First-principles data

SevenNet-0 (machine-learned potential) gives ordered Hg<sub>0.5</sub>Zn<sub>0.5</sub>S [R3m] a mean atomic volume of 23.5 Å^3/atom.

PET-MAD-S 1.6 (machine-learned potential) gives BeCd<sub>2</sub>Te<sub>3</sub> [Cmc2<sub>1</sub>] a mean atomic volume of 30.2 Å^3/atom.

MACE-MPA-0 (machine-learned potential) predicts that Rb<sub>2</sub>MnHgCl<sub>6</sub> [Fm-3m] (remark: not the ground state) has a mean atomic volume of 28.3 Å^3/atom.

PET-OMat-S (machine-learned potential) predicts that MgScGa [Pnma] has a mean atomic volume of 20.3 Å^3/atom.